DFT results

When the (001) surface of W2Ag [Fmmm] (20.8 Å film) is calculated with DFT (PBEsol), the density of states N(E) averaged over approximately EF ± 0.2 eV is 0.750 states/eV per atom.
When a sheet of Janus PtSSe [P3m1] (4 layers) is calculated with DFT (PBEsol) (remark: doubtful), the density of states N(E) averaged over approximately EF ± 0.2 eV is 0.171 states/eV per atom.
When zinc-blende FeN [F-43m] is calculated with DFT (PBE) (remark: doubtful), the density of states N(E) averaged over approximately EF ± 0.2 eV is 0.665 states/eV per atom and the mean Fermi speed is 3.588 10⁵ m/s.
We ran DFT (PBEsol) on the (0001) surface of hcp Au [P63/mmc] (4.8 Å film) (remark: doubtful) and found that its density of states N(E) averaged over approximately EF ± 0.2 eV is 0.310 states/eV per atom.
We ran DFT (PBEsol) on ordered Ba0.8Sr0.2 [I4/m] and found that its density of states N(E) averaged over approximately EF ± 0.2 eV is 1.200 states/eV per atom.
When the TiRuO4(100) surface [P-421m] (7.0 Å thick film) is calculated with DFT (PBEsol), the density of states N(E) averaged over approximately EF ± 0.2 eV is 0.782 states/eV per atom.
When LiAg2Cd [P4/mmm] is calculated with DFT (PBEsol), the density of states N(E) averaged over approximately EF ± 0.2 eV is 0.305 states/eV per atom and the mean Fermi speed is 10.30 10⁵ m/s.
We ran DFT (PBE) on the BiSbTe3(100) surface [Immm] (6.8 Å thick film) (remark: doubtful) and found that its density of states N(E) averaged over approximately EF ± 0.2 eV is 0.388 states/eV per atom.
We ran DFT (PBE) on the ZrTiNbN3(010) surface [Imm2] (6.6 Å thick film) and found that its density of states N(E) averaged over approximately EF ± 0.2 eV is 0.398 states/eV per atom.
We ran DFT (PBEsol) on Zr2Ga [I4/mcm] and found that its density of states N(E) averaged over approximately EF ± 0.2 eV is 0.941 states/eV per atom.
We ran DFT (PBE) on AuInSn [C2/m] and found that its density of states N(E) averaged over approximately EF ± 0.2 eV is 0.390 states/eV per atom.
When 1T-CrTe2 [P-3m1] is calculated with DFT-LDA, the density of states N(E) averaged over approximately EF ± 0.2 eV is 0.534 states/eV per atom, the mean Fermi speed is 4.881 10⁵ m/s, the spin polarisation of the electronic states near the Fermi level is 53.05 % and the largest single-site spin moment (m_max) is 2.450 μ_B.
When the ordered Ta0.5Nb0.5C(11-20) surface [R-3m] (6.3 Å thick film) is calculated with DFT (PBE), the density of states N(E) averaged over approximately EF ± 0.2 eV is 0.434 states/eV per atom.
When a 2D form of HfTe2 [P-3m1] (3 ML) is calculated with revPBE, the density of states N(E) averaged over approximately EF ± 0.2 eV is 0.274 states/eV per atom.
We ran BLYP on a slab cut parallel to the (10-11) plane of In (t ≈ 12 Å, outermost In atoms replaced with Sb) and found that its density of states N(E) averaged over approximately EF ± 0.2 eV is 0.470 states/eV per atom.
When HfSeTe [P3m1] is calculated with DFT-LDA, the density of states N(E) averaged over approximately EF ± 0.2 eV is 0.264 states/eV per atom and the mean Fermi speed is 4.659 10⁵ m/s.